[HSE06 hybrid DFT] monoclinic HfO2 [P2_1/c], substitutional niobium on the hafnium site paired with an oxygen-site vacancy (Nb_Hf–V_O), charge 0, spin 1/2, on the O site with 4 Hf at a mean 2.20 Å, about C1 symmetry, nucleus: Hf with 6 O at 2.06 to 2.19 Å, 3.35 Å from the atom with the most spin (remark: hardly checked against measurements for such a metal; the isotropic part lacks core polarization): A_iso(¹⁷⁷Hf) = -22.3 MHz, ¹⁷⁷Hf anisotropic hyperfine parameter b (A∥ = a + 2b) = -1.51 MHz
[PBEsol on HSE06 geometries] HfZrO4 [Pc], Al on Hf's site next to N on O's site, polar orthorhombic phase, Hf and Zr in alternate (001) planes, charge +1, spin 1/2, on the O site with 2 Hf and 1 Zr at a mean 2.11 Å, about C1 symmetry, nucleus: Hf with 7 O at 2.08 to 2.29 Å, 3.13 Å from the atom with the most spin (remark: the isotropic part lacks core polarization): A_iso(¹⁷⁷Hf) = 27.2 MHz, ¹⁷⁷Hf anisotropic hyperfine parameter b (A∥ = a + 2b) = 2.69 MHz
[DD-PBE0 on HSE06 geometries] wurtzite AlN [P63mc], Hf on Al's site next to interstitial H, charge -1, spin 1/2, about C1 symmetry, nucleus: Hf with 1 H at 1.86 Å and 4 N at 2.03 to 2.15 Å, part of the defect and with the most spin (remark: hardly checked against measurements for such a metal; the orbital term is left out, and may be large; the isotropic part lacks core polarization): A_iso(¹⁷⁷Hf) = 112 MHz, ¹⁷⁷Hf anisotropic hyperfine parameter b (A∥ = a + 2b) = 24.0 MHz